Computed values

1. amorphous Zn69Zr19In12 oxide: r2SCAN with HSE06's shift (remark: a learned potential made the glass) optical constant n at 633 nm 2.076
2. amorphous ZnGaSnOx (Zn:Ga:Sn = 56:26:18): r2SCAN with HSE06's shift (remark: a learned potential made the glass) optical constant n at 633 nm 2.017
3. amorphous zinc silicon oxide (Si/(Zn+Si) = 0.2): r2SCAN with HSE06's shift (remark: a learned potential made the glass) optical constant n at 633 nm 1.880
4. amorphous Zn-Sn-O (cation ratio Zn:Sn = 62:38): r2SCAN with HSE06's shift (remark: a learned potential made the glass) optical constant n at 633 nm 2.082
5. amorphous In-Sn-Zn-O (cation ratio In:Sn:Zn = 56:24:20): r2SCAN with HSE06's shift (remark: a learned potential made the glass) optical constant n at 633 nm 2.138
6. amorphous InAlSnOx (In:Al:Sn = 50:27:23): r2SCAN with HSE06's shift (remark: a learned potential made the glass) optical constant n at 633 nm 1.987
7. amorphous In-Sn-Ga-O (cation ratio In:Sn:Ga = 58:26:16): r2SCAN with HSE06's shift (remark: a learned potential made the glass) optical constant n at 633 nm 2.101
8. amorphous indium gallium aluminum oxide (In0.54Ga0.25Al0.21O1.5): r2SCAN with HSE06's shift (remark: a learned potential made the glass) optical constant n at 633 nm 1.961
9. amorphous Ga-Zn-In-O (cation ratio Ga:Zn:In = 45:36:19): r2SCAN with HSE06's shift (remark: a learned potential made the glass) optical constant n at 633 nm 2.003
10. amorphous SnZnGaOx (Sn:Zn:Ga = 57:36:7): r2SCAN with HSE06's shift (remark: a learned potential made the glass) optical constant n at 633 nm 2.069
11. amorphous SnSiInOx (Sn:Si:In = 69:23:8): r2SCAN with HSE06's shift (remark: a learned potential made the glass) optical constant n at 633 nm 1.903
12. amorphous SiBTiOx (Si:B:Ti = 70:24:6): r2SCAN with HSE06's shift (remark: a learned potential made the glass) optical constant n at 633 nm 1.487